First-principles data

Crystal; Case; Functional; Remark; Result
one Pt-for-Si substitution 0.4 Å deep in TaSi2(10-12) with Si termination; -; BEEF-vdW on rescaled rev-vdW-DF2 geometries; the same calculation in rev-vdW-DF2 missed its lab check on pure metals; "substitution energy of Pt for Si relative to bulk Pt and bulk Si 0.25 eV; segregation energy E_seg with respect to the same type of site at a depth of 4.2 Å (negative if this site is favoured) -0.78 eV"
In in place of one Si atom 4.9 Å below the Ni/Si-terminated NiSi(111) surface; axes b < a < c; rev-vdW-DF2; this method missed its lab check on pure metals; formation energy of substitutional In at the Si site relative to InH3(g) − 3/2 H2(g) and Si(s) -0.81 eV